Task: estimate the HSE06+D3(BJ) result for Br (Cmce).
Answer: computed E_gap 2.18 eV